| compound | space group | system | theory | remark | surface energy [J/m2] | experiment |
|---|---|---|---|---|---|---|
| alpha-quartz SiO2 | P3121 | (10-10) surface, 10.0 Å film | PW91 | doubtful: it includes the strain energy of another functional's geometry | 1.93 | surface energy = 1.03 J/m² (quartz, single crystal, (10-10) face, fracture surface energy) |
| YNbO4 | P2/c | (001) surface, 10.5 Å film | DFT (PBE) | doubtful: it includes the strain energy of another functional's geometry | 0.74 | - |
| (11$\bar{2}$0)-oriented In$_{2}$NAs surface | R3m | 5.8 Å film | DFT-LDA | doubtful: it includes the strain energy of another functional's geometry | 0.66 | - |
| GaVC₂(11-20) surface | R3m, #160 | 4.9 Å film | DFT-LDA | doubtful: it includes the strain energy of another functional's geometry | 2.27 | - |
| MgSiP$_{2}$ (magnesium silicon diphosphide) | Pna2$_{1}$ | (010) face, 8.1 Å film | PET-OMAD-S (machine-learned potential) | - | 0.78 | - |
| (001)-oriented ordered Zr$_{0.2}$Ti$_{0.8}$N surface | Immm | 22.9 Å film | r2SCAN meta-GGA | doubtful: it includes the strain energy of another functional's geometry | 2.85 | - |
| ScZnInO4 | R3m | (11-20) surface, 6.9 Å film | DFT (PBE) | - | 0.97 | - |
| (001)-oriented pyrite-type rhodium diselenide surface | - | 9.1 Å film | DFT (PBE) | - | 0.40 | - |
| WMoSi4 | C2/m | (100) surface, 15.6 Å film | optB88-vdW | doubtful: it includes the strain energy of another functional's geometry | 2.41 | - |
| NbAs (niobium monoarsenide) | I4$_{1}$md | (100) face, 5.2 Å film | rev-vdW-DF2 | doubtful: it includes the strain energy of another functional's geometry | 2.49 | - |
| (100)-oriented LaIrNiAs$_{2}$ surface | P4/nmm | 6.5 Å film | MACE-MPA-0 (machine-learned potential) | - | 0.95 | - |
| (010)-oriented MnP-type molybdenum monoarsenide surface | Pnma | 10.1 Å film | PET-MAD-S 1.6 (machine-learned potential) | - | 1.73 | - |
| (110)-oriented Ni$_{2}$AuSn surface | Fm$\bar{3}$m | 6.5 Å film | DFT (PBEsol) | - | 1.30 | - |
| MnBi (manganese bismuthide) | P6$_{3}$/mmc | (10$\bar{1}$0) face, 7.3 Å film | DFT (PBEsol) | - | 0.83 | - |
| GaP | R-3m | (0001) surface, 6.4 Å film | PBE+D3 | - | 1.09 | GaP (zinc-blende, F-43m): surface energy = 1.9 J/m² ((110) face) |
| (001)-oriented wolframite-type indium orthoniobate surface | - | 7.7 Å film | DFT (PBEsol) | - | 1.32 | - |
| BaCa2As2 | Cmc21 | (100) surface, 9.3 Å film | RPBE | doubtful: it includes the strain energy of another functional's geometry | 0.49 | - |
| (110)-oriented NbRh surface | P4/mmm | 8.0 Å film | r2SCAN meta-GGA | - | 2.66 | - |
| SnSb (tin antimonide) | I$\bar{4}$m2 | (100) face, 14.9 Å film | DFT (PBEsol) | - | 0.39 | - |
| (010)-oriented ordered Hg$_{0.4}$Zn$_{0.6}$Se$_{0.2}$Te$_{0.8}$ surface | Imm2 | 6.5 Å film | DFT-LDA | - | 0.38 | - |
| (001)-oriented baddeleyite-type titanium(IV) oxide surface | P2$_{1}$/c | 5.0 Å film | SevenNet-0 (machine-learned potential) | - | 0.47 | TiO2 (rutile, P42/mnm): mean surface energy = 2.2 J/m² (calorimetry) |
| (10$\bar{1}$0)-oriented wurtzite gallium mononitride surface | P6$_{3}$mc | 5.5 Å film | RPBE | doubtful: it includes the strain energy of another functional's geometry | 1.57 | - |
| (100)-oriented ordered AlP$_{0.6}$As$_{0.4}$ surface | Imm2 | 5.9 Å film | DFT (PBEsol) | - | 0.97 | - |
| (11$\bar{2}$0)-oriented ordered In$_{0.5}$Al$_{0.5}$Sb surface | R3m | 9.1 Å film | DFT (PBE) | - | 0.41 | - |
| palladosilicide (dipalladium silicide) | - | (10$\bar{1}$0) face, 22.2 Å film | r2SCAN meta-GGA | doubtful: it includes the strain energy of another functional's geometry | 1.55 | - |
| AlB2-type MgB2 | P6/mmm | (11-20) surface, 10.6 Å film | DFT-LDA | - | 2.79 | - |
| zinc-blende InP | F-43m | (110) surface, 4.2 Å film | DFT-LDA | doubtful: it includes the strain energy of another functional's geometry | 0.63 | surface energy = 0.86 J/m² ((110) face, fracture surface energy) |
| (10$\bar{1}$1)-oriented MgAl$_{2}$ surface | P$\bar{3}$m1 | 7.6 Å film | BLYP | doubtful: it includes the strain energy of another functional's geometry | 0.38 | - |
| (10$\bar{1}$0)-oriented Ti$_{2}$CN surface | R$\bar{3}$m | 5.2 Å film | PET-OMAD-S (machine-learned potential) | - | 3.89 | - |
| ZnSiN$_{2}$ (zinc silicon nitride) | R3m | (11$\bar{2}$0) face, 7.6 Å film | DFT-LDA | - | 1.49 | - |
| vanadium(IV) oxide(R) | - | (100) face, 9.2 Å film | PET-OMat-S (machine-learned potential) | - | 1.03 | - |
| (010)-oriented Sr$_{3}$As$_{4}$ surface | Fdd2 | 4.4 Å film | DFT (PBEsol) | - | 0.55 | - |